Pb substituting for Sn in SnAlSc₆ (space group P4/mmm, tetragonal) (sublattice concentration 1/4) was studied in PET-OMAD-S (machine-learned potential), where its substitution energy equals 0.63 eV.
Within HSE06 hybrid DFT, a sheet of NiC4N2H8O4 (space group C2/m) (1 layer) is found to have a calculated VBM–CBM gap of 4.23 eV.
Zr₄Hf₃N₇ (space group C2/m, monoclinic) was studied in r2SCAN+D3(BJ)-ATM, where its electronic density of states near the Fermi level (within about 0.4 eV) equals 0.311 states/eV per atom.
An isolated sheet of Mo₂W₃S₅Se₅ (space group Cm, monoclinic) (1 monolayer) was studied in HISS, where its calculated min. direct gap equals 2.113 eV and its hole effective mass m_h* harmonically averaged over directions equals 0.398 m_0.
Neutral Ni on the As site in Ni₄YAs₂ (space group P4₂/mnm, tetragonal) (supercell size: 28 atoms, reference: pure elements) was studied in BEEF-vdW (remark: doubtful: it includes the strain energy of another functional's geometry), where its E_form equals 1.67 eV.
Within r2SCAN meta-GGA, S substituting for Se in a sheet of TaSe₂ (sublattice concentration 1/24) is found to have a work function of 5.62 eV.
Within r2SCAN meta-GGA, a NiCaCN(100) slab (space group P4/nmm, tetragonal) (5.1-Å-thick slab) is found to have a work function of 3.03 eV.
The neutral N interstitial in Ti₅O (space group C2/c, monoclinic) (36-site supercell, μ_Ti at the Ti-rich limit) was studied in MACE-MPA-0 (machine-learned potential), where its E_form equals -3.79 eV.
Mo₉W₁₀Hf₂C₂₁ (space group P6̄2m, hexagonal) (two widely spaced dopants) was studied in HSEsol, where its electronic density of states near the Fermi level (within about 0.4 eV) equals 0.242 states/eV per atom.
Within PBE0, Sn₂CaO₄ (space group Imma, orthorhombic) is found to have a calculated max. energy gap near E_F of 3.020 eV and a calculated ε(lowest unoccupied) − ε(highest occupied) of 3.020 eV.
Within r2SCAN meta-GGA, a RuTi₅(101̄0) slab (space group P6₃/mmc, hexagonal) (14.1-Å-thick slab) is found to have a surface formation energy of 1.75 J m⁻².
Within r2SCAN meta-GGA, Hg₂MgSe₃ (space group Cm, monoclinic) is found to have a bulk modulus B_0 of 50 GPa.